DFT results

## rock-salt magnesium oxide, oxygen-site sulfur, charge +3, spin 1/2, about C1 symmetry, nucleus: O with 1 S at 1.69 Å and 4 Mg at 2.08 to 2.30 Å, 1.69 Å from the atom with the most spin
PBEsol on HSE06 geometries results
remark: this charge is never the stable one
isotropic part of the ¹⁷O hyperfine tensor: 0.36 MHz
anisotropic ¹⁷O hyperfine coupling constant b (A∥ = a + 2b): -4.11 MHz
¹⁷O C_Q: -12.4 MHz
atomic spin population (Voronoi partitioning): 0.018 electrons

## monoclinic hafnium oxide (P2_1/c, No. 14), hydrogen at an interstitial site complexed with hafnium-site tin, net magnetization 1 μB (q = 0), 0 μB (q = -1), metastable geometry for q = -1
hybrid DFT (HSE06) results
remark: one charge is never the lowest (negative U)
mass-weighted displacement ΔQ between charge states 0 and -1: 1.96 amu^½ Å
peak atomic displacement for the 0/-1 charge-state pair: 0.18 Å

## (100) surface of Si0.5Ge0.5 whose dimers each carry OH on silicon and H on germanium, on alternate sides of the row, etch step (*Ge)(*GeH)(*Si)Si(OH) + HF(g) + H2O(g) → (*GeH)(*Si)SiF(OH) + *GeH + H2O(g) (HF breaking the Si-Ge back bond, with H2O as the proton's relay), central Si, starting bonds to O/Si/Ge/Ge = 1.66/2.36/2.39/2.47 Å, dissociation of the 2.39 Å bond, 1.22 nm² per cell
transition-state theory on HSE06-D3(BJ)//r²SCAN+rVV10 with a ωB97M-V cluster correction results
remark: r2SCAN+rVV10 missed its lab check on barriers; one random arrangement of the alloy
log10 of the rate constant in s⁻¹ for passage from the adsorbed state through the TS at 25 °C: -22.7
log10 of the rate constant in s⁻¹ for passage from the adsorbed state through the TS at 250 °C: -7.7
log10 of the rate constant in s⁻¹ for passage from the adsorbed state through the TS at 600 °C: 0.2

## A-type lanthanum oxide, lanthanum-site chromium, charge 0, spin 3/2, about Cs symmetry, nucleus: La with 7 O at 2.37 to 2.77 Å, 3.89 Å from the atom with the most spin, mean of 2 alike
PBEsol on HSE06 geometries results
atomic spin population (Voronoi partitioning): 0.010 electrons

## product complex of the gas-phase ligand exchange Al(CH3CH(CH3)O)(CH3)2 + In(CH3)3 → Al(CH3)3 + In(CH3CH(CH3)O)(CH3)2, S = 0
ωB97X-D3(BJ) results
d(Al–O) for the bond broken by the reaction: 1.82 Å
Mayer bond order for the aluminum–oxygen bond that undergoes cleavage in the reaction: 0.72
d(In–C) for the bond broken by the reaction: 2.39 Å
Mayer bond order for the indium–carbon bond that undergoes cleavage in the reaction: 0.48
aluminum–carbon distance for the bond that the reaction forms: 2.13 Å
aluminum-carbon bond order from Mayer analysis for the bond that the reaction forms: 0.65

## reaction Co(tmeda)(C2H5)Cl* → Co(tmeda)(C2H4)Cl* + H* on Co(0001), tmeda: tetramethylethylenediamine
harmonic transition-state theory on r²SCAN+rVV10//rev-vdW-DF2 results
remark: the same calculation in rev-vdW-DF2 missed its lab check on barriers; a bond is so stretched that an adsorbate may be little more than its pieces; its magnetic state may differ from rev-vdW-DF2's; the barrier may be far too high, as the path may not begin at the reactant's lowest pose; further bonds break past the saddle
log10 of the reverse rate constant in s⁻¹ at 300 °C, per site at unit coverages: -9.5

## 4H-SiC (P63mc) with Be on 2.78% of the Si sites (1.3×10²¹ cm⁻³), periodic array of neutral dopants, site beside 4 C (hexagonal), at the undoped r2SCAN lattice, site symmetry 3m, no spin-orbit coupling
DFT (r2SCAN) results
remark: the same calculation in HSE06 missed its lab check; another form is close in energy, and other methods may prefer it
calculated bandgap shift upon doping, measured between the host-like band edges: -0.161 eV

## a-In–Ga–Zn–O with cation ratio In:Ga:Zn = 10:1:1, In atom (with a share of the trapped electrons; neighbours O at 2.14, 2.15, 2.17 and 2.30 Å; nearest metal In at 3.00 Å; 1.72 Å from the defect) at an O vacancy (charge 0; the missing O was bonded to 4 In; nearest metals In at 1.7 Å, In at 2.0 Å, In at 2.5 Å, In at 2.9 Å and Zn at 3.7 Å)
LAK ΔSCF on r²SCAN geometries results
remark: not checked against measurements; a learned potential made the glass
E_B(In 3d) − ⟨E_B(In 3d, defect-free film)⟩: -0.18 eV

## Co at the Σ3(112)[1-10] symmetric tilt GB in fcc Rh, dopant on Rh site, 2.83 dopant atoms/nm²
r²SCAN + Landauer transport results
remark: this method missed its lab check on pure metals' clean boundaries; the functionals differ widely on the added resistance; what a magnetic solute adds depends strongly on the functional; may not be converged
RA_doped − RA_clean: 0.063 fΩ m²
area-normalized resistance: 0.431 fΩ m²
average reflection probability R: 49.9 %
Landauer conductance per unit cross-sectional area: 1.158 ×10¹⁵ S/m²

## O interstitial in 2:1:2 (In:Ga:Zn) amorphous In-Ga-Zn oxide, at a site where it rests at charge 0 as a peroxide ion, with O bonded to Ga at 1.97 Å, In at 2.24 Å, and O bonded to Zn at 1.98 Å, Zn at 2.00 Å, Zn at 2.43 Å
DD-PBE0 results
remark: a learned potential made the glass; not checked against measurements, and a related check on crystals missed; a single hole may be bound too weakly; one site in one model; includes a lasting rearrangement of the glass
E_c − ε(−/0): 0.75 eV
ε(−/0) − E_v: 2.32 eV

## indium gallium zinc oxide (R3m, No. 160), oxygen-site bromine, 1 × 10²⁰ cm⁻³ defects of charge +1 on oxygen sites surrounded by 1 Ga and 3 Zn, ordered structural model, phonon scattering by carriers ignored, mean over crystal directions
r²SCAN + T-matrix and Boltzmann transport results
remark: this method missed its lab check on dopants that give free carriers; the defect's scattering is probably a little low; the real, disordered material conducts heat much less well; probably a little high, from the phonon mesh
relative lowering of the 300 K lattice thermal conductivity: 23 %
increase in thermal resistivity at 300 K: 13 m K/kW

## alpha-alumina, aluminum-site scandium, charge +1, spin 1/2, about C1 symmetry, nucleus: Al with 5 O at 1.78 to 1.97 Å, 2.4 Å from the atom with the most spin
DD-PBE0 on HSE06 geometries results
²⁷Al C_Q: 6.37 MHz
atomic spin population (Voronoi partitioning): 0.001 electrons

## molybdenum (Im-3m, No. 229), randomly distributed substitutional Sn on Mo sites, 3.0 defects per 100 lattice sites
DFT (PBEsol) results
shortest Sn–Sn distance: 2.88 Å
minimum Sn–Mo nearest-neighbor distance: 2.72 Å
shortest Mo–Mo distance: 2.58 Å

## trigonal yttrium oxyfluoride, yttrium-site potassium, each chemical potential set to the energy per atom of the pure element
hybrid DFT (HSE06) results
remark: a hybrid suits this metal reservoir poorly; not checked against measurements
formation energy ΔE_f with the Fermi level at the center of the bandgap: 6.50 eV
most stable charge state with the Fermi level at midgap: -2 e
energy of formation for net charge +1 with the electron chemical potential at the VBM: 8.46 eV
energy of formation for net charge 0 with the electron chemical potential at the VBM: 9.99 eV
energy of formation for net charge -1 with the electron chemical potential at the VBM: 11.53 eV
energy of formation for net charge -2 with the electron chemical potential at the VBM: 13.14 eV

## C (Fd-3m), Pt on C's site, charge -1, spin 3/2, about Td symmetry, nucleus: C with 4 C at 1.54 Å, 4.62 Å from the atom with the most spin, mean of 4 alike
PBEsol on HSE06 geometries results
carbon-13 contact hyperfine coupling: 3.60 MHz
dipolar part of the ¹³C hyperfine interaction, (A∥ − A_iso)/2: 0.12 MHz
atomic spin population (Voronoi partitioning): 0.003 electrons

## wurtzite aluminum nitride (P6_3mc, No. 186), native nitrogen interstitial complexed with a native nitrogen interstitial, charge +1, C1 symmetry, local vibrational mode: the 3rd highest of 3, shared by the defect's N and N
DFT (r2SCAN) results
ν_harm: 1100 1/cm
harmonic frequency with ¹⁵N substituted for ¹⁴N at both N atoms of the defect: 1077 1/cm
harmonic frequency with ¹⁵N substituted for ¹⁴N at an N site 1.40 Å from the defect N atom: 1088 1/cm